Computed values

the gas-phase dissociative ionization e⁻ + CF3CF2CH3 → C2F5⁺ + CH3 + 2 e⁻, parent molecule: 1,1,1,2,2-pentafluoropropane by B2GP-PLYP-D3(BJ)//ωB97X-D3(BJ) (remark: this method's mean absolute error is over its lab check's limit) → thermochemical onset at 0 K 13.43 eV
gas-phase dissociative electron attachment e⁻ + SiH2(OiPr) → SiH2⁻ + OiPr by B2GP-PLYP-D3(BJ)//ωB97X-D3(BJ) (remark: not checked against measurements) → thermochemical onset at 0 K 2.86 eV
reaction RhOF(g) + e⁻ → RhF⁺(g) + O(g) + 2e⁻ by B2GP-PLYP-D3(BJ)//ωB97X-D3(BJ) (remark: not checked against measurements) → thermochemical onset at 0 K 13.50 eV
dissociative attachment process e + GaCl₂(NSi₂H₆) → Cl⁻ + GaCl(NSi₂H₆) in the gas phase by r2SCAN-D4//ωB97X-D3(BJ) (remark: not checked against measurements) → thermochemical onset at 0 K 0.64 eV
the gas-phase dissociative ionization e⁻ + Si(NH2)(NMe2)3 → Si(NMe2)3 + NH2⁺ + 2 e⁻ by r2SCAN-D4//ωB97X-D3(BJ) (remark: not checked against measurements) → thermochemical onset at 0 K 15.48 eV
gas-phase dissociative electron attachment e⁻ + PH2(NHMe) → PH2⁻ + NHMe by CCSD(T)//ωB97X-D3(BJ) (remark: not checked against measurements) → thermochemical onset at 0 K 1.81 eV
dissociative attachment process e + BF(NH₃) → F⁻ + B(NH₃) in the gas phase by B2GP-PLYP-D3(BJ)//ωB97X-D3(BJ) (remark: not checked against measurements) → thermochemical onset at 0 K 3.89 eV
the gas-phase dissociative ionization e⁻ + Ge(O)H2 → Ge(O)H + H⁺ + 2 e⁻ by PBE0-D3(BJ)//ωB97X-D3(BJ) (remark: not checked against measurements) → thermochemical onset at 0 K 16.41 eV